First-principles data

bilayer of WSSe (S-W-Se from the bottom) in AbA AbA stacking, atomic planes listed from the bottom, A/B/C for anions and a/b/c for cations | optB86b-vdW (remark: not checked against measurements; sensitive to the choice of valence shells) | energy relative to AbA BcB stacking 71.63 meV per unit cell | vertical distance between the nearest atomic planes of adjacent layers 3.718 Å
a parallel bilayer of H-WTe2 on H-MoTe2 in AbA CaC stacking, sites lettered from the bottom, anions in capitals, strained to a common lattice | optB86b-vdW (remark: not checked against measurements; sensitive to the choice of valence shells) | energy relative to AbA BcB stacking -2.43 meV per unit cell | vertical distance between the nearest atomic planes of adjacent layers 3.449 Å
AbA AbA-stacked WS2 bilayer at 0° twist, atomic planes listed from the bottom, A/B/C for anions and a/b/c for cations | HSE06-D3(BJ) on r2SCAN+rVV10 geometries (remark: not checked against measurements; sensitive to the layer spacing, which this method didn't relax) | energy relative to AbA BcB stacking 121.79 meV per unit cell
parallel bilayer of MoSe2 on WSe2 midway between AbA BcB and AbA CaC stacking, stacking listed bottom to top, anions in uppercase, layers strained to a common in-plane lattice constant | r2SCAN+rVV10 (remark: not checked against measurements) | energy relative to AbA BcB stacking 15.25 meV per unit cell | vertical distance between the nearest atomic planes of adjacent layers 3.380 Å | potential step (top vacuum minus bottom vacuum) -31.2 mV
bilayer of MoSSe (Se-Mo-S from the bottom) on MoSSe (S-Mo-Se from the bottom) midway between AbA BcB and AbA CaC stacking, atomic planes listed from the bottom, A/B/C for anions and a/b/c for cations | optB86b-vdW (remark: not checked against measurements; sensitive to the choice of valence shells) | energy relative to AbA BcB stacking 14.64 meV per unit cell | vertical distance between the nearest atomic planes of adjacent layers 3.337 Å
parallel bilayer of WSe2 with its upper layer shifted 5/12 of the cell's long diagonal from AbA AbA stacking, at -2% biaxial strain, sites lettered from the bottom, anions in capitals, AbA BcB is at 1/3 | r2SCAN+rVV10 (remark: not checked against measurements) | energy relative to AbA BcB stacking 7.48 meV per unit cell | vertical distance between the nearest atomic planes of adjacent layers 3.364 Å | potential step (top vacuum minus bottom vacuum) -26.4 mV
bilayer of WSSe (Se-W-S from the bottom) on WSe2 midway between AbA BcB and AbA CaC stacking, stacking listed bottom to top, anions in uppercase, layers strained to a common in-plane lattice constant | optB86b-vdW (remark: not checked against measurements; sensitive to the choice of valence shells) | energy relative to AbA BcB stacking 14.69 meV per unit cell | vertical distance between the nearest atomic planes of adjacent layers 3.339 Å
a parallel bilayer of MoSe2 in AbA AbA stacking, at +2% biaxial strain, sites lettered from the bottom, anions in capitals | LDA (remark: not checked against measurements) | energy relative to AbA BcB stacking 82.89 meV per unit cell | vertical distance between the nearest atomic planes of adjacent layers 3.790 Å
a bilayer of H-MoSTe (S-Mo-Te from the bottom) on MoSe2 midway between AbA BcB and AbA CaC stacking, sites lettered from the bottom, anions in capitals, strained to a common lattice | HSE06-D3(BJ) on r2SCAN+rVV10 geometries (remark: not checked against measurements; sensitive to the layer spacing, which this method didn't relax) | energy relative to AbA BcB stacking 35.91 meV per unit cell
a bilayer of WSSe (Se-W-S from the bottom) on MoSe2 midway between AbA BcB and AbA CaC stacking, sites lettered from the bottom, anions in capitals, strained to a common lattice | rev-vdW-DF2 in Quantum ESPRESSO on VASP's geometries (remark: not checked against measurements; sensitive to the choice of valence shells) | energy relative to AbA BcB stacking 12.58 meV per unit cell
bilayer of H-WSTe (S-W-Te from the bottom) on WSe2 in AbA AbA stacking, stacking listed bottom to top, anions in uppercase, layers strained to a common in-plane lattice constant | r2SCAN+rVV10 (remark: not checked against measurements) | energy relative to AbA BcB stacking 78.71 meV per unit cell | vertical distance between the nearest atomic planes of adjacent layers 3.780 Å | potential step (top vacuum minus bottom vacuum) 1418.7 mV
bilayer of WSSe (Se-W-S from the bottom) on MoSSe (S-Mo-Se from the bottom) in AbA CaC stacking, stacking listed bottom to top, anions in uppercase, layers strained to a common in-plane lattice constant | rev-vdW-DF2 (remark: not checked against measurements; sensitive to the choice of valence shells) | energy relative to AbA BcB stacking -0.87 meV per unit cell | vertical distance between the nearest atomic planes of adjacent layers 3.222 Å